First-principles data

amorphous Ni48Al12N40 (melt-quenched, begun with parallel moments) was studied in LDA on PBEsol geometries (remark: some light atoms bonded to each other; partly a metal with trapped N2 molecules; its elements have begun to separate, so it may depend on the cell's size; not fully relaxed; a learned potential made the glass), where its mean size of an atom's magnetic moment equals 0.00 μB and its largest size of an atom's magnetic moment equals 0.00 μB.